Simulation summary

formula  space group  case  theory  result  lab value
natrite (Na2CO3)  -  -  GGA-PBE  density 2.44 g/cc; energy relative to competing phases -225 meV per atom; cohesive energy per atom 4.96 eV per atom  density = 2.44 g/cm³, cohesive energy = 2809.5 kJ/mol, or 4.8531 eV per atom (enthalpy of atomisation at 298 K)
SrThBr6  P-31c, trigonal  -  r²SCAN+rVV10  density 4.26 g/cc; energy relative to competing phases 63 meV per atom; cohesive energy per atom 4.24 eV per atom  -
USbS  I4/mmm, tetragonal  -  GGA-PBE  density 9.27 g/cc; energy relative to competing phases 50 meV per atom; cohesive energy per atom 4.89 eV per atom; density of states at the Fermi level 1.44 per eV per atom  -
LuCuZnAs2  P3m1, trigonal  -  r²SCAN  density 8.00 g/cc; energy relative to competing phases 25 meV per atom; cohesive energy per atom 3.83 eV per atom  -
Mn2FeCo3Sb3  Imm2, orthorhombic  -  r²SCAN  density 8.05 g/cc; energy relative to competing phases 93 meV per atom; cohesive energy per atom 3.76 eV per atom; density of states at the Fermi level 0.41 per eV per atom  -
CoAsO4  Cmmm, orthorhombic  spin-restricted  r²SCAN+U  density 6.16 g/cc  -
Sc2FeRu5B2  P4/mbm  -  r²SCAN  density 8.66 g/cc; energy relative to competing phases -13 meV per atom; cohesive energy per atom 6.17 eV per atom; density of states at the Fermi level 0.69 per eV per atom  -
KFe4RuO8  P-31m, trigonal  -  r²SCAN+U  density 4.73 g/cc  -
Sc3Cu4Si4  Immm, orthorhombic  -  r²SCAN  density 5.08 g/cc; energy relative to competing phases -33 meV per atom; cohesive energy per atom 4.86 eV per atom; density of states at the Fermi level 0.20 per eV per atom  -
CmBO3  P-1, triclinic  -  r²SCAN  density 8.06 g/cc; energy relative to competing phases 19 meV per atom; cohesive energy per atom 6.87 eV per atom  -
CsFeSiO4  P63, hexagonal  -  GGA-PBE  density 3.75 g/cc; cohesive energy per atom 5.33 eV per atom  -
NaNiF4  Cmc21, orthorhombic  -  r²SCAN+U  density 3.67 g/cc; energy relative to competing phases 51 meV per atom  -
HoOCl  Pmmn, orthorhombic  -  r²SCAN+rVV10  density 5.66 g/cc; energy relative to competing phases 91 meV per atom  -
NiCoF6  P21/c, monoclinic  -  r²SCAN+U  density 4.15 g/cc; energy relative to competing phases 24 meV per atom  -
LaYI3  C2/m, monoclinic  -  r²SCAN+rVV10  density 5.18 g/cc; energy relative to competing phases 60 meV per atom; cohesive energy per atom 3.96 eV per atom  -
Ti2O3  C2/m, monoclinic  -  r²SCAN  density 4.54 g/cc; energy relative to competing phases 54 meV per atom; cohesive energy per atom 6.69 eV per atom; density of states at the Fermi level 0.41 per eV per atom  Ti2O3 (R-3c): cohesive energy = 6.666 eV per atom; Ti2O3 (corundum, R-3c): density = 4486 kg/m³, or 4.486 g/cm³ (calculated density)
CdSnTeO6  P312, trigonal  -  r²SCAN+rVV10  density 6.58 g/cc; energy relative to competing phases 32 meV per atom; cohesive energy per atom 4.20 eV per atom  -
MnO(SO4)  P4/n, tetragonal  -  r²SCAN+U  density 3.93 g/cc  -
TlInCl2  P21, monoclinic  -  r²SCAN+rVV10  density 5.43 g/cc; cohesive energy per atom 3.00 eV per atom  -
ZnMn2O4  I41/amd  -  r²SCAN  density 5.28 g/cc; energy relative to competing phases -29 meV per atom; cohesive energy per atom 4.75 eV per atom  density = 5.23 g/cm³ (hetaerolite, calculated from X-ray cell)
Ca4P2O  I4/mmm, tetragonal  -  r²SCAN  density 2.61 g/cc; energy relative to competing phases -34 meV per atom; cohesive energy per atom 4.47 eV per atom  -
MnI2  Fd-3m, cubic  -  r²SCAN+U  density 4.84 g/cc; energy relative to competing phases -384 meV per atom  MnI2 (CdI2 type, P-3m1): density = 4.984 g/cm³ (X-ray lattice constants)
K2MnV2O7  P-421m, tetragonal  -  r²SCAN+U  density 2.82 g/cc; energy relative to competing phases -13 meV per atom  -
PtSnI6  R3, rhombohedral  -  r²SCAN+rVV10  density 5.91 g/cc; energy relative to competing phases 31 meV per atom; cohesive energy per atom 2.58 eV per atom  -
PaNi2BC2  I4mm, tetragonal  -  r²SCAN  density 10.06 g/cc; cohesive energy per atom 6.49 eV per atom; density of states at the Fermi level 0.505 per eV per atom  -
ScTiFe3Ge  P63mc  -  r²SCAN  density 6.51 g/cc; energy relative to competing phases 55 meV per atom; density of states at the Fermi level 0.62 per eV per atom  -
ScAlTe2Cl2  P3m1  -  r²SCAN+D4  density 3.65 g/cc; energy relative to competing phases 89 meV per atom  -
Nb5S8  R3m, rhombohedral  -  GGA-PBE  density 4.96 g/cc; energy relative to competing phases 19 meV per atom; cohesive energy per atom 5.71 eV per atom; density of states at the Fermi level 0.47 per eV per atom  -
OsSbSe  P21/c, monoclinic  -  r²SCAN  density 10.74 g/cc; energy relative to competing phases -71 meV per atom; cohesive energy per atom 4.64 eV per atom  density = 10.89 g/cm³ (arsenopyrite type, 298 K, X-ray density)
Pt3Sn2Bi2  P63/mmc  -  r²SCAN  density 12.02 g/cc; energy relative to competing phases 58 meV per atom; cohesive energy per atom 4.43 eV per atom; density of states at the Fermi level 0.42 per eV per atom  -
LaU2Te6  Immm  -  GGA-PBE  density 7.88 g/cc; energy relative to competing phases 99 meV per atom; cohesive energy per atom 4.29 eV per atom; density of states at the Fermi level 0.88 per eV per atom  -
PdTlPb2  Cmce, orthorhombic  -  r²SCAN  density 11.75 g/cc; energy relative to competing phases 12 meV per atom; cohesive energy per atom 3.11 eV per atom; density of states at the Fermi level 0.46 per eV per atom  -